At the B3LYP-D4/C-PCM with no outer waters level, aqueous [YF(H2O)7]²⁺ (dodecahedral, singlet) shows a bond distance R(Y–F) of 2.106 angstrom, a shortest Y–O_w bond distance of 2.406 angstrom and a max. yttrium–water bond length r(Y–O_w) of 2.467 angstrom.